formula & space group & case & theory & result \\
\hline
FeZr6As2 & P31m, No. 157 & germanium at the arsenic position (GeAs), 1 of 6 replaced & PBEsol+DMFT & largest lasting moment of a d shell in the paramagnet 0.341 μB; largest instantaneous moment of a d shell 1.790 μB \\
HgZn5Se6 & P1, No. 1 & - & rev-vdW-DF2 & density 6.357 g/cm³; mean distance to the nearest neighbour 2.487 Å; lattice constant a 4.062 Å; lattice constant b 6.958 Å; lattice constant c 10.05 Å; mean distance from Hg to its 2 nearest neighbours 2.582 Å \\
Bi2Te3-type In2Te3 & R-3m, No. 166 & - & DFT-LDA & density of states within about 0.4 eV of the Fermi level 0.381 states/eV per atom \\
W4Se7S & Cm, No. 8 & - & r²SCAN+D3(BJ) & hole mass (harmonic mean over directions) 0.800 m_e; energy of mixing from WSe2 and WS2 in the P63/mmc structure 2.517 meV/atom \\
GaNbZr & P4/nmm, No. 129 & - & GAM & density of states within about 0.2 eV of the Fermi level 0.781 states/eV per atom \\
LaTiNi2Ge2 & P-3m1 & - & r²SCAN & computed band gap 0.00 eV \\
RhIr & Pmmn, No. 59 & - & GGA-PBEsol & density of states within about 0.2 eV of the Fermi level 1.071 states/eV per atom \\
MnTa3 & P4/mmm, No. 123 & (110) surface, 8.8 Å thick film & r²SCAN & surface energy 2.87 J/m2 \\